First-principles data

At the HSE06 (partly with r2SCAN force constants) + T-matrix and Boltzmann transport level, Mo on Si's site in 3C-SiC in F-43m (neutral, 2 unpaired electrons, 1e20 defects/cm³) (remark: the same calculation in r2SCAN missed its lab check; leaves out scattering by the defect's spin or reorientation; may not be converged in the phonon mesh; from a small supercell, whose images affect the defect strongly) shows a lattice thermal conductivity at 300 K (free paths limited by boundaries to 20 nm) of 31.6 W/(m K), a lattice thermal conductivity at 300 K (free paths limited by boundaries to 100 nm) of 71.0 W/(m K) and a lattice thermal conductivity at 300 K (free paths limited by boundaries to 1000 nm) of 115 W/(m K).